DFT results

formula	symmetry	case	theory	result
V₂CoGa	#71	shear strain of +1.12% between the [001] and [010] directions	DFT-PBEsol	electronic DOS in a window of about ±0.2 eV centered on the Fermi energy 0.889 states/eV per atom; mean Fermi speed 2.522 10⁵ m/s; energy difference ΔE with respect to the unstrained lattice 0.412 meV per atom; shear stress τ 0.962 GPa
Ta₃ZnN	#63	at 4 gigapascals	DFT-r2SCAN	electronic DOS in a window of about ±0.2 eV centered on the Fermi energy 0.341 states/eV per atom
NiAl5	P-3m1	-	DFT-PBEsol	electronic DOS in a window of about ±0.2 eV centered on the Fermi energy 0.395 states/eV per atom; polycrystalline shear modulus in the Voigt-Reuss-Hill approximation 37.03 GPa; VRH-averaged elastic modulus E 98.71 GPa; elastic constant C11 145.5 GPa; elastic constant C12 78.14 GPa; elastic constant C13 66.22 GPa
ScPtAuCu	#47	-	HSE12s	electronic DOS in a window of about ±0.2 eV centered on the Fermi energy 0.484 states/eV per atom; mean Fermi speed 5.397 10⁵ m/s